First-principles data

InGaAlN3 in Imm2, V(N)^{0} (next to 2 Ga and 2 In), 30-atom supercell by PBEsol => mean outward NN displacement Δr around the defect -0.047 Å, maximum displacement of a host atom from its unrelaxed position 0.216 Å
La4Sn2Pb in I-42d by WC => formation energy per atom -0.7 eV per atom
GeBi2Te4, neutral Te-on-Bi antisite in a sheet, under +1% of biaxial strain in its plane, 28-atom cell, from the pure elements by PBEsol => E_form 1.3 eV
ordered InGa0.5Al0.5O3 in P-6m2, V(O)^{0} (next to 1 Al), 30-atom supercell by LAK => calculated largest gap near E_F 1.383 eV, calculated occupied-unoccupied gap 1.148 eV
ordered Sc0.5Al0.5N in Cm by vdW-DF-cx (remark: doubtful: it includes the strain energy of another functional's geometry) => formation energy per atom -1.9 eV per atom
ordered NiP0.5As0.5 in C2/m, (010) surface, d_slab = 8.7 Å by PBEsol => average nearest-neighbor distance ⟨d_NN⟩ 2.223 Å, vertical distance between the film's topmost and bottommost nuclei 7.217 Å, minimum atomic pair distance r_min 2.124 Å
CoCu in P63/mmc by PBE (remark: without LO-TO splitting) => ω_max(Γ) 270 cm-1
TiNbCo4 in F-43m, Ti(Nb)^{0}, 24-atom supercell by PBEsol => density of states N(E) averaged over approximately E_F ± 0.4 eV 1.403 states/eV per atom
In3AlGa2P3As3 in Cm, (010) surface, d_slab = 18.3 Å by PBEsol => surface formation energy 0.5 J/m²
ordered InP0.5As0.5 in P-4m2, Sn(As), dopant: Sn, 25% by PBEsol => unit cell dimension a 4.245 Å, c-axis length 6.118 Å, mean dopant–neighbour distance over the 4 closest atoms 2.722 Å, ΔV/V (per-atom volumes) 2.939 %
MnS2 in Pa-3, (001) surface, 5.4 Å film by PBEsol => WF 4.8 eV
FeCoAl2 in Fm-3m by PET-OMat-S (machine-learned potential) => atomic volume 12 A^3/atom
CdZnSe2 in R3m, Au substituting for Cd, 1 in 7 by SevenNet-l3i5 (machine-learned potential) => substitutional energy 1.8 eV
CdI2-type IrTe2 by LDA => density of states N(E) averaged over approximately E_F ± 0.2 eV 0.550 states/eV per atom, mean carrier speed at the Fermi energy 6.115 10⁵ m/s
Ga2S2Te in I41md, Pb(Ga), 1-in-12 replacement by LDA => total magnetic moment per cell 0.996 μ_B, largest atomic spin magnetic moment 0.413 μ_B
MgAl2S2Se2 in I41md, Cl(S), dopant: Cl, 25% by LAK => calculated largest gap near E_F 2.335 eV, calculated occupied-unoccupied gap 0.000 eV
ZrSnS4 in P2/m by PET-MAD-S 1.6+D3(BJ) (machine-learned potential) => lowest optical-branch frequency at the BZ center (negative for an imaginary mode) 61.39 cm-1
ordered In0.5Ga0.5BN2 in Pm by PBE => highest Γ-point phonon frequency of the simulation cell 1093 cm-1
GeO in P4/nmm, freestanding sheet, 3 monolayers by GLLB-SC => calculated smallest valence-to-conduction band gap at the same k-point 2.743 eV
NaCrS2 in P-3m1 by HSE03 => total magnetic moment per atom 0.8 μ_B/atom
HfZrTiSe6 in P3m1, Lu(Zr), 1-in-4 replacement by rev-vdW-DF2 => density of states N(E) averaged over approximately E_F ± 0.4 eV 0.232 states/eV per atom
PtSTe in P63mc, freestanding sheet, 2 monolayers by PBE+D3(BJ) (remark: doubtful) => WF 4.2 eV
AgAl5 in P2/m, (001) surface, 6.9 Å film by r2SCAN => density of states N(E) averaged over approximately E_F ± 0.2 eV 0.489 states/eV per atom
WMoC in Pnc2, F(C) (next to 4 Mo and 2 W), dopant: F, 25% by PBE+SOC => density of states N(E) averaged over approximately E_F ± 0.4 eV 0.641 states/eV per atom
Ga2Al5PAs6 in Cm by PBE => average distance between Ga and its 4 nearest neighbours 2.484 Å
HfGeSi2O8 in C2, neutral Si vacancy (site 1 of 2), 24-atom cell by PBE => total magnetic moment per cell 4 μ_B, largest atomic spin magnetic moment 0.420 μ_B
ordered Hf0.5Zr0.25Ti0.25N in Pmmm, Cl(N) (next to 4 Hf and 2 Ti), 1-in-16 replacement by PBEsol => unit cell dimension a 3.189 Å, b 4.484 Å, c-axis length 6.352 Å, mean dopant–neighbour distance over the 6 closest atoms 2.467 Å, ΔV/V (per-atom volumes) 3.261 %
rock-salt ScN in Fm-3m, Zr substituting for Sc, 1 in 16 by MACE-MPA-0 (machine-learned potential) => substitutional energy -0.2 eV
hexagonal Lu2O3, (0001) surface, d_slab = 5.8 Å by PBE => calculated E_g 3.6 eV; vs measured: bulk Lu2O3 (cubic, Ia-3): band gap 5.8 eV
TiSnSe4 in Imma by PET-OMat-S (machine-learned potential) => lowest optical-branch frequency at the BZ center (negative for an imaginary mode) -92.01 cm-1
LaHg in P4/mmm, ε_biaxial = +3%, strain plane (001) by PBEsol => unit cell dimension a 3.957 Å, c-axis length 3.657 Å
Fe2SnGe in P-6m2 by optB88-vdW (remark: doubtful: it includes the strain energy of another functional's geometry) => formation energy per atom 0.0 eV per atom